DFT results

Within LDA, SnGe [P-6m2] is found to have a D(E) averaged from about 0.2 eV below to about 0.2 eV above EF of 0.051 states/eV per atom. Within LDA, a Pt2Mo-type VNi2(001) slab (15.0 Å thick film) is found to have a D(E) averaged from about 0.2 eV below to about 0.2 eV above EF of 1.082 states/eV per atom. a Heusler ScCu2In(110) slab (4.5 Å thick film) was studied in WC, where its D(E) averaged from about 0.2 eV below to about 0.2 eV above EF equals 0.732 states/eV per atom. Within PBEsol, the (10-11) facet of GeSb2Te4 (GST124) [R-3m] (11.0 Å thick film) (remark: doubtful) is found to have a D(E) averaged from about 0.2 eV below to about 0.2 eV above EF of 0.218 states/eV per atom. Within PBEsol, the (110) surface of L10 CoNi [P4/mmm] (5.1 Å film) is found to have a D(E) averaged from about 0.2 eV below to about 0.2 eV above EF of 1.544 states/eV per atom, a spin polarization ratio near the Fermi energy of -82.72 % and a largest single-site spin moment (m_max) of 1.903 μB. Within PBE, the (001) surface of AuO2 [I41/amd] (4.7 Å film) is found to have a D(E) averaged from about 0.2 eV below to about 0.2 eV above EF of 1.776 states/eV per atom. Within PBE, the (001) surface of MnP-type VAs [Pnma] (9.4 Å film) is found to have a D(E) averaged from about 0.2 eV below to about 0.2 eV above EF of 0.956 states/eV per atom. The (100) surface of CrTaO4 [Cmmm] (9.7 Å film) was studied in PBEsol, where its D(E) averaged from about 0.2 eV below to about 0.2 eV above EF equals 0.410 states/eV per atom, its spin polarization ratio near the Fermi energy equals 67.37 % and its largest single-site spin moment (m_max) equals 2.998 μB. Within LDA, a thin film exposing the (001) face of TiC (titanium carbide) (≈9 Å thick, Ti → Hf substitution at the outermost Ti sites) is found to have a D(E) averaged from about 0.2 eV below to about 0.2 eV above EF of 0.190 states/eV per atom. RhNiAl2 [P4/mmm] was studied in PBEsol, where its D(E) averaged from about 0.2 eV below to about 0.2 eV above EF equals 0.419 states/eV per atom and its average electron speed at the Fermi level equals 4.629 10⁵ m/s. Within r2SCAN, NiAl (nickel monoaluminide) [R-3m] is found to have a D(E) averaged from about 0.2 eV below to about 0.2 eV above EF of 0.379 states/eV per atom and an average electron speed at the Fermi level of 6.633 10⁵ m/s. a LiBe2PbGe(100) slab [P4/nmm] (7.9 Å thick film) was studied in PBE, where its D(E) averaged from about 0.2 eV below to about 0.2 eV above EF equals 0.176 states/eV per atom. an alpha-tin(111) slab [Fd-3m] (hydrogen-terminated film, 11.3 Å thick) was studied in PBE, where its D(E) averaged from about 0.2 eV below to about 0.2 eV above EF equals 0.028 states/eV per atom and its surface energy referenced to the bulk and molecular H2 equals 0.393 J/m2. Within rev-vdW-DF2, FeOCl [Pmmn] (remark: not the ground state) is found to have a D(E) averaged from about 0.2 eV below to about 0.2 eV above EF of 1.065 states/eV per atom, a spin polarization ratio near the Fermi energy of -45.45 % and a largest single-site spin moment (m_max) of 3.322 μB. Within PBEsol, a NbCoNiSi2(100) slab [I-4m2] (3.6 Å thick film) is found to have a D(E) averaged from about 0.2 eV below to about 0.2 eV above EF of 1.150 states/eV per atom. Within PBEsol, a CoCuAl2(110) slab [P4/mmm] (8.1 Å thick film) is found to have a D(E) averaged from about 0.2 eV below to about 0.2 eV above EF of 0.489 states/eV per atom. corundum-type Ti2O3 [R-3c] was studied in LDA (remark: doubtful), where its D(E) averaged from about 0.2 eV below to about 0.2 eV above EF equals 0.415 states/eV per atom. Within LDA, a thin film exposing the (100) face of CaBGeP (film thickness ~8 Å, plane indexed on the ordered lattice, Pb replacing the outermost Ge atoms) (remark: doubtful) is found to have a D(E) averaged from about 0.2 eV below to about 0.2 eV above EF of 0.507 states/eV per atom. CrMnP2S6 [C2] was studied in LDA, where its D(E) averaged from about 0.2 eV below to about 0.2 eV above EF equals 0.265 states/eV per atom, its spin polarization ratio near the Fermi energy equals -37.10 % and its largest single-site spin moment (m_max) equals 4.270 μB. Within PBE, a TiRhCoAl(110) slab [P4mm] (8.5 Å thick film) (remark: doubtful) is found to have a D(E) averaged from about 0.2 eV below to about 0.2 eV above EF of 0.358 states/eV per atom. A sheet of GeC [Imm2] (1 layer) was studied in vdW-DF-cx (remark: doubtful), where its D(E) averaged from about 0.2 eV below to about 0.2 eV above EF equals 0.307 states/eV per atom. Within PBE, a RuNi(110) slab [P4/mmm] (5.5 Å thick film) is found to have a D(E) averaged from about 0.2 eV below to about 0.2 eV above EF of 1.680 states/eV per atom. Hf6Al2CN [C2/m] was studied in revPBE, where its D(E) averaged from about 0.2 eV below to about 0.2 eV above EF equals 0.491 states/eV per atom. MnNiSeTe [P3m1] was studied in PBE, where its D(E) averaged from about 0.2 eV below to about 0.2 eV above EF equals 0.473 states/eV per atom, its average electron speed at the Fermi level equals 3.905 10⁵ m/s, its spin polarization ratio near the Fermi energy equals 37.81 % and its largest single-site spin moment (m_max) equals 3.704 μB. an orthorhombic PdSn(001) slab (6.3 Å thick film) was studied in r2SCAN+SOC, where its D(E) averaged from about 0.2 eV below to about 0.2 eV above EF equals 0.497 states/eV per atom. The (11-20) facet of MoP (molybdenum phosphide) [P-6m2] (6.5 Å thick film) was studied in RPBE, where its D(E) averaged from about 0.2 eV below to about 0.2 eV above EF equals 0.758 states/eV per atom. a PdNiIn3(11-20) slab [P3m1] (4.4 Å thick film) was studied in PBEsol (remark: doubtful), where its D(E) averaged from about 0.2 eV below to about 0.2 eV above EF equals 0.689 states/eV per atom. Within PBE, a MoNi4(110) slab [I4/m] (12.2 Å thick film) is found to have a D(E) averaged from about 0.2 eV below to about 0.2 eV above EF of 1.174 states/eV per atom. A thin film exposing the (11-20) face of CoPd (roughly 8 angstroms thick) was studied in PBEsol, where its D(E) averaged from about 0.2 eV below to about 0.2 eV above EF equals 1.193 states/eV per atom, its spin polarization ratio near the Fermi energy equals -84.05 % and its largest single-site spin moment (m_max) equals 1.999 μB. Within PBE, a Heusler Co2FeSi(110) slab (6.0 Å thick film) (remark: doubtful) is found to have a D(E) averaged from about 0.2 eV below to about 0.2 eV above EF of 0.769 states/eV per atom. a Heusler FeCo2In(110) slab [Fm-3m] (4.2 Å thick film) was studied in PBEsol, where its D(E) averaged from about 0.2 eV below to about 0.2 eV above EF equals 1.259 states/eV per atom, its spin polarization ratio near the Fermi energy equals -52.46 % and its largest single-site spin moment (m_max) equals 2.641 μB. a ZrTiSi2(010) slab [Pmc21] (10.2 Å thick film) was studied in LDA, where its D(E) averaged from about 0.2 eV below to about 0.2 eV above EF equals 0.708 states/eV per atom.